## initially bare Si(111), with adatoms and rest atoms (2×2), after adsorbing 2.0 HBr per nm², 1.53 nm² cell
r2SCAN+rVV10 results
remark: a rebuilt layer, which a real surface needn't reach; this method missed its lab check on level shifts
shift of the vacuum level from the unmodified surface (against the potential deep in the slab): 0.21 eV

## baddeleyite-type HfO2, Ca_Hf–N_O complex, charge +1, spin 1, on the O site with 3 Hf at a mean 2.08 Å, about C1 symmetry, nucleus: O with 3 Hf at 2.07 to 2.12 Å, 2.55 Å from the atom with the most spin
PBEsol on HSE06 geometries results
isotropic ¹⁷O hyperfine coupling a: -7.79 MHz
axial ¹⁷O hyperfine coupling b (A∥ = a + 2b): -6.28 MHz
quadrupole coupling eQVzz/h of ¹⁷O: -0.86 MHz
net spin on the atom (in its Voronoi cell): 0.078 electrons

## shorted metal-ferroelectric-metal structure of Pca2_1 Hf0.5Zr0.5O2(001) with Nb-terminated NbN(111) as top and bottom electrodes, 8 cation planes thick, ordered alloy, rock-salt NbN strained to fit the film, abrupt single-domain model, polarization counted from cubic fluorite, polarized from bottom to top, with one O moved from the film's outermost layer into the electrode at the top interface, one per 79 Å², neutral cell
PBEsol on r2SCAN+rVV10 geometries results
remark: the same calculation in r2SCAN+rVV10 missed its lab check; an electrode reconstructed; includes a change in the film far from the defect
energy to move that O into the electrode: 2.28 eV

## B3 AlAs, C_As–Te_As complex, charge 0, Cs symmetry, local vibrational mode: the 13th highest of 13 found about its light atoms, mostly of atoms other than the defect's C, in a phonon gap
r2SCAN results
remark: its lab check passed, but had no case like this; further local modes may be missing
harmonic wavenumber: 238 cm-1
harmonic wavenumber (¹³C in place of ¹²C at the defect's C): 237 cm-1

## Mn at the (11-24)[1-100] symmetric tilt grain boundary in hcp Ru, one solute atom per 0.65 nm²
PBEsol results
remark: only its sign in r2SCAN was checked against measurements
Rice-Wang change in the work of separation per solute atom (negative if embrittling) (solute at its most stable site on either fracture surface): -0.69 eV

## Si–O bond scission in Si(CH3)2(OH)–OSi(OH)3 (low-k SiCOH cluster model) by HF together with H3O⁺ in water, microsolvated by 3 additional H2O, c(preassociated etchant) = 1 mol/L, direct path without an adduct
r2SCAN-D4/SMD//B3LYP-D4 results
remark: this method missed its lab check
log10 of the Eyring rate per bond in s⁻¹ (25 °C, 1 mol/L of preassociated etchant): 0.3

## α-quartz SiO2, Zr_Si–V_O complex, total magnetic moment 1 μB for q = +1 and 0 μB for q = 0
r2SCAN results
remark: one charge is never the lowest (negative U); such barriers missed their lab check, and real ones can be far lower
Marcus capture barrier (electron capture at charge +1): 1.80 eV
classical capture barrier from the configuration-coordinate curves (hole capture at charge 0): 0.09 eV
Marcus capture barrier (hole capture at charge 0): 0.05 eV

## Bi migration along the coincidence-lattice interface of Cu(111) with Si-terminated 3C-SiC(111), 13:9 coincidence cell, rotation angle 13.9°, SiC strained by -1.4% and -1.4%
PBEsol results
remark: the same calculation in r2SCAN missed its lab check; an idealized interface
segregation energy from its most stable site in bulk Cu (negative if bound): -0.53 eV

## AlSb (No. 216), lithium interstitial at an intrinsic-type stacking fault with (111) fault plane, net charge +1 e
PBEsol on rescaled r2SCAN geometries (VASP) results
remark: not checked against measurements; uncertain by about 0.005 eV from the potential step across the fault
segregation energy (on the lowest site in the fault, negative if bound, from the side of the polar fault on which the guest's energy is lower): -0.048 eV

## the reactant complex of the gas-phase protolysis Ta((CH3)3CN)(N(CH3)2)3 + H2O2 → Ta((CH3)3CN)(N(CH3)2)2(OOH) + HN(CH3)2, singlet
ωB97M-V//ωB97X-D3(BJ) results
remark: not checked against measurements
enthalpy at 298 K relative to the separated reactants: -35.5 kJ/mol

## rhombohedral AlLaO3 (No. 167), V_O–H_i complex, net charge +1 e
r2SCAN results
remark: such values missed their lab check, which had only other elements; the H fills the vacancy
initial-state Al 2p binding-energy shift from the perfect crystal (mean over 2 atoms 2.0 Å from the defect's centre): 0.24 eV
initial-state La 3d binding-energy shift from the perfect crystal (one atom 2.6 Å from the defect's centre): 0.22 eV
initial-state La 3d binding-energy shift from the perfect crystal (mean over 2 atoms 2.7 Å from the defect's centre): 0.09 eV
initial-state La 3d binding-energy shift from the perfect crystal (one atom 2.9 Å from the defect's centre): 0.04 eV

## aqueous cleavage of the Si-Ge bond of Si(OH)2-Ge on an edge of a ten-atom cage cut from silicon and capped with H, as on a (100) face, with Si elsewhere (a cluster model of SiGe) by HF2⁻, explicit solvation by 3 further H2O, 1 mol dm⁻³ etchant, by an associative mechanism
ωB97M-V/C-PCM//B3LYP-D4 results
remark: this method missed its lab check
Gibbs energy of the reactant complex relative to the separated reactants (25 °C): 9.8 kJ/mol
Gibbs energy of the first transition state relative to the separated reactants (Si-F forms, 25 °C): 41.0 kJ/mol
Gibbs energy of the first intermediate relative to the separated reactants (adduct, 25 °C): 17.3 kJ/mol
Gibbs energy of the second transition state relative to the separated reactants (Si-Ge breaks, 25 °C): 18.7 kJ/mol
Gibbs energy of the second intermediate relative to the separated reactants (with the bond broken and a new group on the center, 25 °C): 0.8 kJ/mol
Gibbs energy of the third transition state relative to the separated reactants (H transfer, 25 °C): 18.6 kJ/mol

## amorphous oxide of In and Zn in the atomic ratio 1:5, O atom (bonded to 1 In and 3 Zn; 3.67 Å from the defect) at an O vacancy (charge +2; the missing O was bonded to 4 Zn; nearest metals Zn at 1.9 Å, Zn at 1.9 Å, Zn at 2.1 Å, Zn at 2.3 Å and Zn at 3.4 Å)
r2SCAN results
remark: such values missed their lab check; a learned potential made the glass; includes a lasting rearrangement of the glass
quadrupole coupling C_Q of ¹⁷O: -2.46 MHz
field-gradient asymmetry η: 0.85

## amorphous La2Si2O7, reaction La-O + NH3 → La-NH2 + H-O of one molecule with one La-O bond, at one 2.43 Å bond picked as typical, with the attacked La bonded to 8 O, and the leaving O to 1 Si and 2 La at angles of 108° and 157° to the bond, in the product
r2SCAN+rVV10 results
remark: a learned potential made the glass; other bonds change too
distance from the attacked La to the leaving O: 3.76 Å
distance from the attacked La to the molecule's N: 2.78 Å
distance from the molecule's N to the transferred H: 3.82 Å
distance from the leaving O to the transferred H: 1.01 Å

## wurtzite GaN (P63mc), Sc on Ga's site next to Zn on Ga's site, charge 0, spin 1/2, about Cs symmetry
HSE06 results
net spin on all the Ga atoms: -0.03 electrons
net spin on all the N atoms: 0.98 electrons
net spin on all the Sc atoms: 0.01 electrons
net spin on all the Zn atoms: 0.04 electrons

## wet-chemical oxidation of the Si-H bond of SiF3-H by H2O2 with added NH3 in aqueous solution, 3 additional explicit water molecules, 1 M preassociated etchant, stepwise oxidation
LC-ωPBE-D3(BJ)/SMD//B3LYP-D4 results
remark: this method missed its lab check; the change with temperature is unreliable
log10 of the Eyring rate per bond in s⁻¹ (80 °C, 1 mol/L of preassociated etchant): -3.2

## HCl(ad) → Cl(ad) + H(ad) on the Si-terminated Mo3Si(110) slab pre-dosed with 8.9 C per nm², 1.35 nm² surface supercell
harmonic transition-state theory on r2SCAN+rVV10//rev-vdW-DF2 results
remark: the same calculation in rev-vdW-DF2 missed its lab check on clean surfaces' barriers; the surface itself rearranges; may include a further rebuilding of the surface; any barrier to entering the layer is left out
log10 of the reaction probability per collision from the gas (300 °C, if the layer doesn't block it): -0.6

## AlN:Mg,Ge (16.7 and 16.7 cat%, respectively), layered hexagonal structure with the layers fixed flat, 0 GPa, Al32Mg8Ge8N48 quasirandom supercell, single configuration
LDA results
remark: not checked against measurements
lattice constant a: 3.317 Å
lattice constant c: 4.190 Å

## MoN (No. 62), niobium diffusing by the vacancy mechanism, Mo-site substitution plus Mo vacancy, b < c < a cell convention
r2SCAN results
Bader charge of Nb (at the transition state): 1.83 e
magnetic moment of Nb (at the transition state): 0.01 μB
relaxation volume (at the transition state): 0.2 Å³
shortest Nb-N distance (at the transition state): 2.14 Å
shortest Nb-Mo distance (at the transition state): 2.68 Å

## hydroxylated monoclinic ZrO2(-111) surface (4.5 bridging OH/nm²), Si atom (bonded to 2 H and N, and to 2 O of the surface) of intact adsorbed SiH3(NiPr2), adsorption density 0.75 nm⁻²
r2SCAN on r2SCAN+rVV10 geometries results
remark: a bond of the surface opens
Bader charge of Si (ground state): 2.96 e
Bader charge of Si (with the core hole, counting its charge): 2.53 e
adsorbate's gain of Bader electrons with the core hole (which overstates the charge transfer): 0.60

## pristine β-Ga2O3(010), reaction Ga* + Hacac(g) → Ga(acac)* + H* (on O) at a top Ga atom (originally bonded to 3 O), surface unit cell of 1.37 nm²
RPBE//r2SCAN+rVV10 results
remark: not checked against measurements; the surface is metastable, as it has a lower form
reaction energy of the ligand's uptake: -2.25 eV

## Al3Ni2 (No. 164), platinum diffusing by the vacancy mechanism, Al-site substitutional–vacancy pair, vacancy also on the Al site
PBEsol on r2SCAN geometries results
remark: the same calculation in r2SCAN missed its lab check; an upper bound
activation energy of diffusion at a fixed vacancy concentration: 0.90 eV

## Ir (No. 225), freestanding (110) thin film (t = 3.95 nm), 29-layer slab
r2SCAN results
remark: not checked against measurements
excess energy over the bulk crystal (0 K): 0.141 eV/atom
excess energy per nominal surface area (0 K): 3.12 J/m²

## a-In–Ga–Zn–O with cation ratio In:Ga:Zn = 2:3:1, O atom (bonded to 3 In at 2.05 to 2.17 Å), melt-quench model no. 8, without defects
LAK on r2SCAN geometries results
remark: such values missed their lab check; a learned potential made the glass
quadrupole coupling C_Q of ¹⁷O: 5.27 MHz